Calculated properties

Q: What does r2SCAN meta-GGA give for HfRuSi in No. 189?
A: The density of states at the Fermi level is 0.38 per eV per atom.